Computed values

LaYPdCu [Amm2] | r2SCAN meta-GGA | electron-phonon coupling constant λ 0.515 | electrons' mean free path at 300 K 4.190 nm
InMo [P2_1/m] | MS2 | theoretical band gap 0.00 eV
AgAlScZn [F-43m], on the lattice of ScCuZnAl | r2SCAN meta-GGA | resistivity at 300 K 9.6 μΩ cm
AlSe [Fm-3m] | DFT-LDA | theoretical band gap 0.00 eV